With DFT-r2SCAN, we obtain for the (110) surface of Sc3IrO [Cmcm] a workfunction of 3.33 eV.
Calculations on CaNiCrO(PO4)2 [Pnma] with r2SCAN+U yield a largest atom-resolved magnetic moment of 1.72 Bohr magnetons, a μ_0M_s of 0.00 T and an E(lowest non-FM order) − E(FM) of -65 meV per magnetic atom.